First-principles data

Mn$_{3}$Pd$_{2}$ [P2/m]
functional: r2SCAN+rVV10
E$_{form}$: -0.41 eV atom⁻¹

Lu$_{2}$BiO$_{3}$Cl$_{3}$ [P2$_{1}$/m], (001) surface
functional: r2SCAN
ionisation energy: 7.80 eV

Mg$_{3}$V$_{2}$O$_{5}$ [C2/m]
functional: r2SCANh
volume per atom: 9.5 Å³/atom

La$_{2}$SbN [Cmcm]
functional: r2SCAN
density: 6.14 g/cm3
signed distance to the hull of all other phases (positive above): 91 meV per atom
atomization energy per atom: 5.30 eV atom⁻¹
DOS at the Fermi level: 0.03 per eV per atom

La$_{2}$Ni$_{2}$S [R$\bar{3}$m], (01$\bar{1}$8) surface
functional: r2SCAN
E$_{vac}$ − E$_{F}$: 2.94 eV

TaMoB [Fmmm]
functional: r2SCAN
magnetic moment per atom: 0.00 Bohr magnetons per atom

CuBe$_{3}$ [P6$_{3}$/mmc]
functional: r2SCAN
E$_{form}$: -0.07 eV atom⁻¹

CaBe$_{2}$Al$_{2}$N$_{4}$ [P4/m]
functional: r2SCAN
B$_{0}$: 179 GPa

ZrNiGe half-Heusler
functional: HSE06
theoretical minimum vertical gap between the valence and conduction bands: 1.42 eV
theoretical SOC-corrected band gap: 0.83 eV

cerium monosilicide [Pnma]
functional: r2SCAN
E$_{form}$: -0.74 eV atom⁻¹

(CH$_{4}$)(S$_{8}$) [Imm2]
functional: r2SCAN+rVV10
theoretical E$_{gap}$: 2.90 eV

Ca$_{4}$Ga$_{6}$O$_{12}$(O$_{2}$) [Cmc2$_{1}$]
functional: r2SCAN
self-trapping energy for holes: 1.61 eV
self-trapped hole level depth: 3.12 eV
O-site self-trapped hole (STH) level above the valence band edge: 3.12 eV

Y$_{2}$CdGa$_{3}$Ge [P2$_{1}$/m], (10$\bar{5}$) surface
functional: r2SCAN
E$_{vac}$ − E$_{F}$: 3.97 eV

Cu$_{2}$CdGeSe$_{2}$S$_{2}$ [C2]
functional: r2SCAN
B$_{0}$: 70 GPa

Lu$_{4}$Cu$_{3}$Ag [Im$\bar{3}$m]
functional: r2SCAN
shear modulus G: 41 GPa
modulus of elasticity: 105 GPa

Mg$_{16}$PdTi$_{15}$O$_{48}$ [R3]
functional: r2SCAN
B$_{0}$: 178 GPa

Ca11Pb2Ge17O48 [P1]
functional: HSE06
magnetic moment per atom: 0.00 Bohr magnetons per atom

ErNiGe3 [Cmmm]
functional: r2SCAN
E$_{form}$: -0.59 eV atom⁻¹

Rb$_{2}$GeBr$_{4}$ [P2$_{1}$/m]
functional: HSE06
theoretical minimum vertical gap between the valence and conduction bands: 4.04 eV
theoretical SOC-corrected band gap: 4.01 eV

TlGeTeO6 [P312]
functional: r2SCAN+rVV10
shear modulus G: 40 GPa
modulus of elasticity: 106 GPa

K$_{40}$Cu$_{7}$GaO$_{16}$Se$_{8}$ [Imm2]
functional: HSEsol
volume per atom: 26.5 Å³/atom

CsCuZrTe$_{3}$ [Cmcm]
functional: HSE06
theoretical E$_{gap}$: 0.26 eV

Hf$_{2}$GeSi$_{3}$ [Amm2], (102) surface
functional: r2SCAN
γ$_{surf}$: 1.33 J/m2

CsLa5Ni12Ge12 [P2/c]
functional: r2SCAN, with faces that a learned potential relaxed and DFT didn't
nanoparticle formation energy ΔE$_{f}$ at a size of 5 nm, using slab models relaxed only with a machine-learned interatomic potential: -0.456 eV atom⁻¹

Al3RuO6 [R3]
functional: r2SCAN
remark: the magnetic order is undecided
magnetic moment per atom: 0.10 Bohr magnetons per atom

MgVRuIr [F-43m]
functional: RPA on RPBE's orbitals, for r2SCAN's lowest face
surface energy in the random phase approximation: 2.64 J/m2

K5NbO5 [C2/c], (010) surface
functional: r2SCAN
γ$_{surf}$: 0.35 J/m2

KCuU$_{2}$V$_{2}$O$_{12}$ [Pc]
functional: r2SCAN
B$_{0}$: 38 GPa

silicon ditelluride [P2$_{1}$/c]
functional: HSE06
theoretical E$_{gap}$: 1.53 eV

Rb3Li2SiAs3 [C2/m]
functional: HSE06+D3
E$_{form}$: -0.67 eV atom⁻¹

Ti3WC4 [P63/mmc], (10-10) surface
functional: PBEsol
γ$_{surf}$: 2.69 J/m2

Li$_{3}$YN$_{2}$ [Ia$\bar{3}$]
functional: r2SCAN
E$_{form}$: -0.94 eV atom⁻¹